DFT results

rhombohedral ScRh4Ga3 in R-3m, Pd_Rh (8-fold site), 1/16 substitution | DFT (LDA) (remark: doubtful: it includes the strain energy of another functional's geometry) | substitution energy: 0.44 eV
orthorhombic Ge8SiC in Imm2, Al_Si, 1/5 substitution | r2SCAN+rVV10 | density of states within about 0.4 eV of the Fermi level: 0.098 states/eV per atom
monoclinic Cs3KAu2P2 in Pm | DFT-r2SCAN | calculated widest gap near the Fermi level: 0.987 eV | calculated gap between filled and empty levels: 0.987 eV
CuAu-type LiBi, Ge_Bi, 1/16 substitution | SCAN (remark: doubtful: it includes the strain energy of another functional's geometry) | substitution energy: 0.68 eV
tetragonal In2AlN3 in I-4m2, (100)-oriented surface, 6.7-Å-thick slab | HSE12 | calculated smallest direct gap: 1.909 eV
tetragonal Sc5AgSe8 in I-4m2, Lu_Sc (4-fold site), 1/10 substitution | r2SCAN-L (remark: doubtful: it includes the strain energy of another functional's geometry) | substitution energy: -0.25 eV
CuIrS2 in C2/m, (100) surface, 11.7 Å film | optB86b-vdW (remark: doubtful: it includes the strain energy of another functional's geometry) | surface energy: 1.05 J/m2
trigonal InAl4BAs6 in P3m1 | DFT-HSE06 (remark: doubtful) | calculated widest gap near the Fermi level: 0.308 eV
monoclinic Ba2Cu2SSe2 in C2/m, Pb_Cu, 1/8 substitution | DFT (LDA) (remark: doubtful: it includes the strain energy of another functional's geometry) | substitution energy: 1.13 eV
orthorhombic BaCaCdSb2 in Cmc2_1, (100)-oriented surface, 9.4-Å-thick slab | DFT-HSE06 | calculated smallest direct gap: 1.222 eV
Hf2TiSe4Te2, neutral Hf vacancy (next to 3 Se and 3 Te) in a sheet, 27-atom cell | DFT-PBEsol | density of states within about 0.4 eV of the Fermi level: 0.269 states/eV per atom
monoclinic RuNiGeSi in P2_1, (100)-oriented surface, 4.6-Å-thick slab | DFT-r2SCAN | work function: 4.44 eV
tetragonal TiNbCN in I4_1md, Mo_Nb, 1/8 substitution | DFT-r2SCAN | substitution energy: 1.66 eV
monoclinic RbBS3 in P2_1/c | DFT (LDA) (remark: doubtful: it includes the strain energy of another functional's geometry) | formation energy: -0.83 eV/atom
Zr2AuGe2 in P4/mbm, (100) surface, 6.8 Å film | DFT-HSE06 | density of states within about 0.2 eV of the Fermi level: 0.618 states/eV per atom
Ga2PAs in P21/m, (010) surface, 13.7 Å film | DFT-PBEsol | surface energy: 0.82 J/m2
Ir2MnTe6, (010) surface slab, ≈8-Å-thick layer with the outermost Ir substituted by Rh, indices in the ordered crystal's lattice basis | DFT (LDA) | net magnetic moment: 0.26 μB/atom
cubic Cs2GeBr6 in Fm-3m, (110)-oriented surface, 7.5-Å-thick slab | HSE03 | ionization energy: 7.03 eV
monoclinic MgPd2Ag6 in C2/m, (001)-oriented surface, 12.0-Å-thick slab | DFT-PBEsol | surface energy: 1.28 J/m2
orthorhombic SrPb2Te2Se in Immm | DFT (LDA) | hole mass (harmonic mean over directions): 0.176 m_e
orthorhombic La2Ir4Sn3Sb in C222, Gd_La, 1/6 substitution | DFT-r2SCAN | substitution energy: 0.62 eV
monoclinic TiMo8 in C2/m, (100)-oriented surface, 12.0-Å-thick slab | SG4 (remark: doubtful: it includes the strain energy of another functional's geometry) | surface energy: 3.47 J/m2
cubic LaOH in F-43m, (110)-oriented surface, 7.9-Å-thick slab | DFT-HSE06 | electron affinity: 0.82 eV
RuB2 in Pmmn, Ga substituting for B, 1 in 16 | DFT-r2SCAN | density of states within about 0.4 eV of the Fermi level: 0.247 states/eV per atom
monoclinic CaAg2Cu9 in C2/m, neutral V_Ag, simulation box of 36 atoms | DFT-HSE06 | density of states within about 0.4 eV of the Fermi level: 0.265 states/eV per atom
monoclinic Cd8S3Se3Te2 in Pm, neutral V_Se (site 1 of 2), 32-atom supercell, referenced to the pure elements | PBEsol+D3 (remark: doubtful: it includes the strain energy of another functional's geometry) | formation energy: 3.12 eV
rhombohedral Zr2VCo3 in R-3m, neutral vanadium-on-Zr antisite, 24-atom supercell, referenced to the pure elements | PET-OMat-S (machine-learned potential) | formation energy: 0.80 eV
tetragonal Ti2Pt2GaSb in I-42d | DFT-PBEsol (remark: doubtful) | mean electron effective mass: 0.61 m_e
tetragonal YNb2Ru3 in P4/mmm | HSE12 | density of states within about 0.2 eV of the Fermi level: 0.514 states/eV per atom
rhombohedral SrNiH6 in R-3m, (11-20)-oriented surface, 4.7-Å-thick slab | DFT-r2SCAN | ionization energy: 6.01 eV
Sr2InSbO6 in C2/m, P substituting for O (3-fold site), 1 in 18 | r2SCAN+D4 (remark: doubtful: it includes the strain energy of another functional's geometry) | substitution energy: 6.72 eV
Ni4Au2Sn7, (001) surface slab, ca. 8 Å thick, in the ordered crystal's own setting | DFT-PBEsol | work function: 4.72 eV